When the (11-20) surface plane of rhombohedral La3NiAu3 (R-3) (no spin) is calculated with r²SCAN+rVV10 (remark: perhaps lowered by a distortion), the surface energy is 1.1 J/m^2.
When the (051) surface of LiMg3Pb2 (Ibam) is calculated with DFT (r2SCAN) (remark: perhaps lowered by a distortion), the surface energy is 0.6 J/m^2.
We ran r²SCAN+rVV10 on the (11-20) surface of delta-Pd2Al3 (P-3m1) and found that its surface energy is 1.7 J/m^2.
When the (11-20) surface plane of hexagonal KSnAs (P6_3mc) is calculated with r²SCAN+rVV10, the surface energy is 0.6 J/m^2.
We ran DFT (r2SCAN) on the (10-11) surface of Zn3Ga2O6 (R3m) and found that its surface energy is 1.1 J/m^2.
We ran DFT (r2SCAN) on the (20-1) surface plane of monoclinic Y6CN2 (C2/m) and found that its surface energy is 0.9 J/m^2.
We ran DFT (r2SCAN) on the (021) surface plane of orthorhombic La2MnO2Se2 (Cmc2_1) and found that its surface energy is 0.8 J/m^2.
We ran DFT (r2SCAN) on the (10-11) surface plane of hexagonal SmMn6Sn6 (P6/mmm) and found that its surface energy is 0.9 J/m^2.